The complex formed by a substitutional silicon impurity at the zirconium site and a substitutional carbon impurity at the oxygen site in monoclinic zirconium(IV) oxide (charge +3, spin 1/2, on the O site with 3 Zr at a mean 2.09 Å, about C1 symmetry, nucleus: Zr with 7 O at 2.03 to 2.35 Å, 3.37 Å from the atom with the most spin) was studied in DD-PBE0 on HSE06 geometries (remark: the isotropic part lacks core polarization), where its axial hyperfine parameter b of ⁹¹Zr (defined by A∥ = a + 2b) equals -1.07 MHz.